First-principles data

crystal, case, theory, remark, piezoelectric tensor element e33 [C/m²], piezoelectric tensor element e31 [C/m²], piezoelectric tensor element e15 [C/m²], "e31,f [C/m²]"
wurtzite GaN co-doped with Zn (8.33% of cation sites) and Si (8.33% of cation sites), "(0001) film, +2% epitaxial strain, one Ga40Zn4Si4N48 SQS supercell, single-domain state", LDA, not checked against measurements, 1.03, -0.26, -0.21, -0.53